{"compound": "Nb2Co2GaP", "space_group": "I-42d", "method": "PBEsol", "CBM effective mass [m₀]": 0.85}
{"compound": "La2GeBr2", "space_group": "R-3m", "method": "r2SCAN+D3(BJ)", "CBM effective mass [m₀]": 0.44}
{"compound": "Ta2SnO6", "space_group": "C2/c", "system": "-4.5% biaxial strain in the (010) plane", "method": "HSE06", "CBM effective mass [m₀]": 1.59}
{"compound": "SiC", "space_group": "P3m1", "system": "+2% uniaxial strain along [1-100]", "experiment": "unstrained SiC (phase not stated): electron mass = 0.6 m_e (mean value)", "method": "r2SCAN", "CBM effective mass [m₀]": 0.35}
{"compound": "Mg2Ta2O7", "space_group": "C2/m", "system": "-1.5% uniaxial strain along [100]", "method": "GAM", "CBM effective mass [m₀]": 1.94}
{"compound": "KAlO2", "space_group": "Pbca", "system": "+1.6% biaxial strain in the (001) plane, other dimensions held", "method": "PBEsol", "CBM effective mass [m₀]": 0.42}
{"compound": "Sn2AlTaO6", "space_group": "R-3", "system": "on the lattice of Ge2AlTaO6", "method": "r2SCAN+rVV10", "CBM effective mass [m₀]": 0.96}
{"compound": "β-Mg2V2O7", "system": "+1% uniaxial strain along [010], other dimensions held", "method": "HSE06", "remark": "doubtful", "CBM effective mass [m₀]": 3.97}
{"compound": "PbB2SnO6", "space_group": "R-3", "method": "PBEsol", "CBM effective mass [m₀]": 0.50}
{"compound": "ordered Sc0.25Al0.75N", "space_group": "R3m", "system": "-1.5% biaxial strain in the (11-20) plane", "method": "r2SCAN", "remark": "doubtful", "CBM effective mass [m₀]": 1.11}
{"compound": "Sr4BiBr5", "space_group": "C2/m", "method": "PBEsol", "CBM effective mass [m₀]": 0.29}
{"compound": "HfSnPt2S8", "space_group": "P2/m", "method": "rev-vdW-DF2", "CBM effective mass [m₀]": 0.46}